[RPBE//rev-vdW-DF2] conversion of Mo(CH₂CHCHCH₂)₃(g) + 3/2 NH₃(g) into Mo(s) + 21/4 C₂H₄(g) + 3/2 HCN(g) (remark: this method missed its lab check, putting depositions too far uphill): ΔE_elec of reaction = 1.65 eV, free energy of reaction, ΔGr, at 200 °C and a partial pressure of 1 bar for each gas = -2.32 eV, free energy of reaction, ΔGr, at 300 °C and a partial pressure of 1 bar for each gas = -3.06 eV, free energy of reaction, ΔGr, at 400 °C and a partial pressure of 1 bar for each gas = -3.80 eV
[HSE] threefold-coordinated Si site (two Si neighbors, one O neighbor) with Cl added to its dangling bond near the HfO₂/Si(001) boundary, 0.6 Å into the Si from interface 2, the lower (001) face of Si against HfO2 (remark: one site in one model; shallow levels aren't counted; a lower structure may be missing): most stable charge state over the full Si bandgap = 0.00 e